DFT results

* TiGeS2Se2, sheet: DFT-PBE vacuum work function 5.96 eV